DFT results

## Li3VO4·6H2O (space group No. 146)
DFT (r2SCAN) results
Pugh's ratio B/G: 3.02
speed of sound (longitudinal): 5.96 km/s
transverse elastic wave velocity vt: 2.86 km/s
average sound velocity: 3.21 km/s
Debye temp.: 463 K
minimum lattice thermal conductivity κ_min: 1.5 W/m-K

## Y6MnBi2 (space group P-62m)
r2SCAN+rVV10 results
remark: metallic, and in good metals electrons carry most of the heat
Pugh's ratio B/G: 1.58
speed of sound (longitudinal): 4.02 km/s
transverse elastic wave velocity vt: 2.35 km/s
average sound velocity: 2.61 km/s
Debye temp.: 253 K
minimum lattice thermal conductivity κ_min: 0.52 W/m-K

## Sr-Zr-Bi compound SrZrBi2 (space group No. 166)
r2SCAN+rVV10 results
remark: metallic, and in good metals electrons carry most of the heat
Pugh's ratio B/G: 1.78
speed of sound (longitudinal): 3.42 km/s
transverse elastic wave velocity vt: 1.94 km/s
average sound velocity: 2.15 km/s
Debye temp.: 203 K
minimum lattice thermal conductivity κ_min: 0.41 W/m-K

## Ca3HfRh4 (space group P4/mmm)
DFT (r2SCAN) results
remark: metallic, and in good metals electrons carry most of the heat
Pugh's ratio B/G: 2.29
speed of sound (longitudinal): 4.37 km/s
transverse elastic wave velocity vt: 2.29 km/s
average sound velocity: 2.57 km/s
Debye temp.: 287 K
minimum lattice thermal conductivity κ_min: 0.70 W/m-K

## Ti3NiN (titanium nickel nitride) (space group No. 63)
DFT (r2SCAN) results
remark: metallic, and in good metals electrons carry most of the heat
Pugh's ratio B/G: 1.87
speed of sound (longitudinal): 7.63 km/s
transverse elastic wave velocity vt: 4.26 km/s
average sound velocity: 4.74 km/s
Debye temp.: 606 K
minimum lattice thermal conductivity κ_min: 1.7 W/m-K

## C7H20ClO2PSi2 (space group No. 2)
r2SCAN+rVV10 results
Pugh's ratio B/G: 2.12
speed of sound (longitudinal): 3.12 km/s
transverse elastic wave velocity vt: 1.68 km/s
average sound velocity: 1.88 km/s
Debye temp.: 262 K
minimum lattice thermal conductivity κ_min: 0.79 W/m-K

## Er10Mn13C18 (erbium manganese carbide) (space group No. 217)
DFT (r2SCAN) results
remark: metallic, and in good metals electrons carry most of the heat
Pugh's ratio B/G: 1.47
speed of sound (longitudinal): 5.84 km/s
transverse elastic wave velocity vt: 3.48 km/s
average sound velocity: 3.86 km/s
Debye temp.: 495 K
minimum lattice thermal conductivity κ_min: 1.3 W/m-K

## Pt-In-Sn compound Pt5InSn (space group No. 123)
DFT (r2SCAN) results
remark: metallic, and in good metals electrons carry most of the heat
Pugh's ratio B/G: 3.00
speed of sound (longitudinal): 4.11 km/s
transverse elastic wave velocity vt: 1.97 km/s
average sound velocity: 2.22 km/s
Debye temp.: 254 K
minimum lattice thermal conductivity κ_min: 0.66 W/m-K

## K2SrBe2F8 (potassium strontium beryllium fluoride) (space group No. 166)
DFT (r2SCAN) results
Pugh's ratio B/G: 2.21
speed of sound (longitudinal): 4.92 km/s
transverse elastic wave velocity vt: 2.61 km/s
average sound velocity: 2.92 km/s
Debye temp.: 369 K
minimum lattice thermal conductivity κ_min: 1.0 W/m-K

## Cu2ZrTeSe2 (space group No. 12)
DFT (r2SCAN) results
Pugh's ratio B/G: 2.01
speed of sound (longitudinal): 3.44 km/s
transverse elastic wave velocity vt: 1.88 km/s
average sound velocity: 2.10 km/s
Debye temp.: 218 K
minimum lattice thermal conductivity κ_min: 0.49 W/m-K

## Sc4SnN3 (scandium tin nitride) (space group No. 194)
DFT (r2SCAN) results
remark: metallic, and in good metals electrons carry most of the heat
Pugh's ratio B/G: 1.37
speed of sound (longitudinal): 7.69 km/s
transverse elastic wave velocity vt: 4.68 km/s
average sound velocity: 5.17 km/s
Debye temp.: 637 K
minimum lattice thermal conductivity κ_min: 1.6 W/m-K

## Rb5SiO4(OH) (space group No. 12)
DFT (r2SCAN) results
Pugh's ratio B/G: 2.32
speed of sound (longitudinal): 3.66 km/s
transverse elastic wave velocity vt: 1.91 km/s
average sound velocity: 2.14 km/s
Debye temp.: 239 K
minimum lattice thermal conductivity κ_min: 0.58 W/m-K

## Hf3AuC (hafnium gold carbide) (space group No. 63)
DFT (r2SCAN) results
remark: metallic, and in good metals electrons carry most of the heat
Pugh's ratio B/G: 1.88
speed of sound (longitudinal): 4.50 km/s
transverse elastic wave velocity vt: 2.51 km/s
average sound velocity: 2.79 km/s
Debye temp.: 321 K
minimum lattice thermal conductivity κ_min: 0.79 W/m-K

## Ca5Co2N6 (calcium cobalt nitride) (space group No. 15)
DFT (r2SCAN) results
Pugh's ratio B/G: 1.96
speed of sound (longitudinal): 6.74 km/s
transverse elastic wave velocity vt: 3.72 km/s
average sound velocity: 4.14 km/s
Debye temp.: 507 K
minimum lattice thermal conductivity κ_min: 1.3 W/m-K

## La2GeO4(CO3) (space group No. 2)
DFT (r2SCAN) results
Pugh's ratio B/G: 2.27
speed of sound (longitudinal): 5.40 km/s
transverse elastic wave velocity vt: 2.85 km/s
average sound velocity: 3.18 km/s
Debye temp.: 399 K
minimum lattice thermal conductivity κ_min: 1.1 W/m-K

## Ti-W-Ni compound TiWNi6 (space group No. 187)
DFT (r2SCAN) results
remark: metallic, and in good metals electrons carry most of the heat
Pugh's ratio B/G: 2.26
speed of sound (longitudinal): 6.05 km/s
transverse elastic wave velocity vt: 3.19 km/s
average sound velocity: 3.57 km/s
Debye temp.: 471 K
minimum lattice thermal conductivity κ_min: 1.4 W/m-K

## Pb2UTeO8 (space group No. 14)
DFT (r2SCAN) results
Pugh's ratio B/G: 1.76
speed of sound (longitudinal): 4.03 km/s
transverse elastic wave velocity vt: 2.29 km/s
average sound velocity: 2.55 km/s
Debye temp.: 308 K
minimum lattice thermal conductivity κ_min: 0.79 W/m-K

## Y4IrPd3 (space group P4/mmm)
DFT (r2SCAN) results
remark: metallic, and in good metals electrons carry most of the heat
Pugh's ratio B/G: 2.99
speed of sound (longitudinal): 4.21 km/s
transverse elastic wave velocity vt: 2.03 km/s
average sound velocity: 2.28 km/s
Debye temp.: 246 K
minimum lattice thermal conductivity κ_min: 0.60 W/m-K

## La4GeSbSe2 (space group No. 10)
r2SCAN+rVV10 results
remark: metallic, and in good metals electrons carry most of the heat
Pugh's ratio B/G: 1.73
speed of sound (longitudinal): 4.31 km/s
transverse elastic wave velocity vt: 2.46 km/s
average sound velocity: 2.73 km/s
Debye temp.: 260 K
minimum lattice thermal conductivity κ_min: 0.52 W/m-K

## MgHgTe2 (magnesium mercury telluride) (space group No. 160)
r2SCAN+rVV10 results
Pugh's ratio B/G: 3.11
speed of sound (longitudinal): 3.15 km/s
transverse elastic wave velocity vt: 1.49 km/s
average sound velocity: 1.68 km/s
Debye temp.: 154 K
minimum lattice thermal conductivity κ_min: 0.32 W/m-K

## Sr3Zn2Ga (space group P4/mmm)
DFT (r2SCAN) results
remark: metallic, and in good metals electrons carry most of the heat
Pugh's ratio B/G: 1.39
speed of sound (longitudinal): 3.66 km/s
transverse elastic wave velocity vt: 2.22 km/s
average sound velocity: 2.45 km/s
Debye temp.: 237 K
minimum lattice thermal conductivity κ_min: 0.47 W/m-K

## PtGeTe (space group Pca21)
DFT (r2SCAN) results
Pugh's ratio B/G: 1.65
speed of sound (longitudinal): 4.53 km/s
transverse elastic wave velocity vt: 2.62 km/s
average sound velocity: 2.91 km/s
Debye temp.: 315 K
minimum lattice thermal conductivity κ_min: 0.72 W/m-K

## CoAsS (space group Pmn21)
DFT (r2SCAN) results
Pugh's ratio B/G: 1.28
speed of sound (longitudinal): 6.79 km/s
transverse elastic wave velocity vt: 4.20 km/s
average sound velocity: 4.63 km/s
Debye temp.: 563 K
minimum lattice thermal conductivity κ_min: 1.4 W/m-K

## Ba3ScSn2O9 (barium scandium tin oxide) (space group No. 164)
DFT (r2SCAN) results
remark: metallic, and in good metals electrons carry most of the heat
Pugh's ratio B/G: 1.77
speed of sound (longitudinal): 6.29 km/s
transverse elastic wave velocity vt: 3.57 km/s
average sound velocity: 3.97 km/s
Debye temp.: 486 K
minimum lattice thermal conductivity κ_min: 1.3 W/m-K

## FeNi9Ga2 (space group P4/mmm)
DFT (r2SCAN) results
remark: metallic, and in good metals electrons carry most of the heat
Pugh's ratio B/G: 2.07
speed of sound (longitudinal): 6.09 km/s
transverse elastic wave velocity vt: 3.30 km/s
average sound velocity: 3.68 km/s
Debye temp.: 493 K
minimum lattice thermal conductivity κ_min: 1.4 W/m-K

## Y2Pd4InGe3 (space group P-4m2)
DFT (r2SCAN) results
remark: metallic, and in good metals electrons carry most of the heat
Pugh's ratio B/G: 3.53
speed of sound (longitudinal): 4.47 km/s
transverse elastic wave velocity vt: 2.03 km/s
average sound velocity: 2.29 km/s
Debye temp.: 255 K
minimum lattice thermal conductivity κ_min: 0.67 W/m-K

## La-Au-Sn compound La3Au2Sn4 (space group No. 12)
DFT (r2SCAN) results
remark: metallic, and in good metals electrons carry most of the heat
Pugh's ratio B/G: 2.01
speed of sound (longitudinal): 3.61 km/s
transverse elastic wave velocity vt: 1.98 km/s
average sound velocity: 2.20 km/s
Debye temp.: 216 K
minimum lattice thermal conductivity κ_min: 0.45 W/m-K

## Hf2ZrPdCu2Al3 (space group No. 38)
DFT (r2SCAN) results
remark: metallic, and in good metals electrons carry most of the heat
Pugh's ratio B/G: 1.81
speed of sound (longitudinal): 5.43 km/s
transverse elastic wave velocity vt: 3.06 km/s
average sound velocity: 3.41 km/s
Debye temp.: 397 K
minimum lattice thermal conductivity κ_min: 0.99 W/m-K

## InGaF4 (space group C2/c)
DFT (r2SCAN) results
Pugh's ratio B/G: 1.83
speed of sound (longitudinal): 3.72 km/s
transverse elastic wave velocity vt: 2.09 km/s
average sound velocity: 2.33 km/s
Debye temp.: 286 K
minimum lattice thermal conductivity κ_min: 0.75 W/m-K

## Rh-Sn compound Rh5Sn (space group No. 65)
DFT (r2SCAN) results
remark: metallic, and in good metals electrons carry most of the heat
Pugh's ratio B/G: 2.36
speed of sound (longitudinal): 5.61 km/s
transverse elastic wave velocity vt: 2.92 km/s
average sound velocity: 3.27 km/s
Debye temp.: 398 K
minimum lattice thermal conductivity κ_min: 1.1 W/m-K

## Co4GaSe8 (cobalt gallium selenide) (space group No. 216)
DFT (r2SCAN) results
remark: metallic, and in good metals electrons carry most of the heat
Pugh's ratio B/G: 3.93
speed of sound (longitudinal): 3.94 km/s
transverse elastic wave velocity vt: 1.72 km/s
average sound velocity: 1.94 km/s
Debye temp.: 215 K
minimum lattice thermal conductivity κ_min: 0.57 W/m-K

## RbCrIO6 (space group No. 5)
DFT (r2SCAN) results
Pugh's ratio B/G: 2.51
speed of sound (longitudinal): 4.61 km/s
transverse elastic wave velocity vt: 2.35 km/s
average sound velocity: 2.63 km/s
Debye temp.: 312 K
minimum lattice thermal conductivity κ_min: 0.82 W/m-K